Simulation summary

Formula, Symmetry, Theory, Middle principal plasma frequency normalised by the highest, Solar absorptance of a flat surface [%], "T_vis (daylight, 10 nm thick film) [%]", Plasmonic FOM (−Re ε/Im ε) at 633 nm, Optical reflectivity at a wavelength of 633 nm [%], Reflectance contrast between polarisations at 633 nm [points]
Hf4IrTl, P4/mmm, r2SCAN meta-GGA, 1, 45, 18, 0.00, 52, 7
tetragonal LaCoGe3, I4mm, r2SCAN+rVV10, 0.94, 44, 18, 0.00, 58, 0